{"compound": "gold indium telluride (AuInTe2)", "space_group": "No. 1", "system": "+1.6% biaxial strain in the (001) plane, other dimensions held", "method": "PET-OMAD-S (machine-learned potential)", "energy relative to the unstrained cell [meV/atom]": 3.316, "mean in-plane stress, positive in tension [GPa]": 1.046}
{"compound": "galena (PbS)", "space_group": "No. 225", "system": "-0.5% uniaxial strain along [110]", "method": "optB88-vdW", "energy relative to the unstrained cell [meV/atom]": 0.136, "uniaxial stress, positive in tension [GPa]": -0.311}
{"compound": "copper cadmium indium selenide (CuCd2InSe4)", "space_group": "No. 8", "system": "+2% biaxial strain in the (010) plane, other dimensions held", "method": "SevenNet-0 (machine-learned potential)", "energy relative to the unstrained cell [meV/atom]": 6.560, "mean in-plane stress, positive in tension [GPa]": 1.826}
{"compound": "SrAl4O7", "space_group": "C2/c", "system": "+2% uniaxial strain along [010], other dimensions held", "method": "SevenNet-0 (machine-learned potential)", "energy relative to the unstrained cell [meV/atom]": 3.108, "uniaxial stress, positive in tension [GPa]": 3.656}
{"compound": "HfMoSi2C4", "space_group": "P3m1", "system": "+2% biaxial strain in the (0001) plane, other dimensions held", "method": "SOGGA11", "energy relative to the unstrained cell [meV/atom]": 13.49, "mean in-plane stress, positive in tension [GPa]": 8.601}
{"compound": "β-Sn", "space_group": "I41/amd", "system": "-3.6% uniaxial strain along [100]", "method": "optB86b-vdW", "remark": "doubtful", "energy relative to the unstrained cell [meV/atom]": -1.080}
{"compound": "Ag2 Ba2 F2 Se1 Te1", "space_group": "No. 99", "system": "+3% biaxial strain in the (100) plane", "method": "optB88-vdW", "energy relative to the unstrained cell [meV/atom]": 11.00, "mean in-plane stress, positive in tension [GPa]": 2.344}
{"compound": "Zr2TaSiC4", "space_group": "P3m1", "system": "+3% biaxial strain in the (11-20) plane", "method": "MACE-MPA-0 (machine-learned potential)", "energy relative to the unstrained cell [meV/atom]": 18.80, "mean in-plane stress, positive in tension [GPa]": 7.068}
{"compound": "F1 H3 K2 Mg1", "space_group": "No. 71", "system": "+2% biaxial strain in the (001) plane", "method": "r2SCAN+D3(BJ)", "energy relative to the unstrained cell [meV/atom]": 2.767, "mean in-plane stress, positive in tension [GPa]": 1.406}
{"compound": "magnesium indium hafnium oxide (MgIn2HfO6)", "space_group": "No. 146", "system": "-1.5% uniaxial strain along [11-20]", "method": "DFT-PBEsol", "energy relative to the unstrained cell [meV/atom]": 1.629, "uniaxial stress, positive in tension [GPa]": -2.843}
{"compound": "C1 Ge1 Si10", "space_group": "No. 156", "system": "-3% biaxial strain in the (0001) plane, other dimensions held", "method": "DFT-PBEsol", "energy relative to the unstrained cell [meV/atom]": 25.02, "mean in-plane stress, positive in tension [GPa]": -7.692}
{"compound": "zirconium sulfide (ZrS2)", "space_group": "No. 166", "system": "-1% biaxial strain in the (0001) plane", "method": "r2SCAN+D3(BJ)", "energy relative to the unstrained cell [meV/atom]": 2.542, "mean in-plane stress, positive in tension [GPa]": -1.723}